CdPd₂Y₅ [I4/mcm] / r²SCAN (remark: the magnetic order is undecided) / total magnetic moment per atom 0.09 μB per atom
Ga₂S₅Te [P1] / r2SCAN+rVV10 / self-trapped hole level depth 0.56 eV / energy gain upon hole self-trapping 0.20 eV
NiSc₃Si₃ [C2/m] / r2SCAN+rVV10 / calculated VBM–CBM gap 0.00 eV
2H-YCuO2 [P63/mmc] / an optimally tuned hybrid (PBE-based, with a spin-orbit correction) / calculated smallest vertical gap minus fundamental gap at the optimally tuned hybrid level 0.11 eV
Dy2RuSi2 [C2/m] / r²SCAN / G-modulus 66 GPa / modulus of elasticity in tension 165 GPa
Al₄GaSb₅ [Imm2] / r2SCAN+rVV10 / cell volume per atom 29.1 A^3/atom
SbSe₁₅Zn₁₆ [Cm] / GGA-PBEsol / G-modulus 21 GPa / modulus of elasticity in tension 56 GPa
Bi₄NaTl [Cmcm], (111) facet / r2SCAN+rVV10 / surface energy σ 0.38 J/m2
Ba2BiNbO6 [R-3], (10-14) surface / r²SCAN / surface energy σ 0.64 J/m2
Ga₂La₃Ni₆ [Im3̄m] / r²SCAN / bulk modulus B_0 86 GPa
pyrochlore Sc2Si2O7 [Fd-3m], interstitial H / the study of a defect (r2SCAN, against HSE06's band edges) / mid-gap defect formation energy in the most favourable chemical-potential limit 1.78 eV
LuN₃W [R3c] / r²SCAN / ΔH_f -1.14 eV atom⁻¹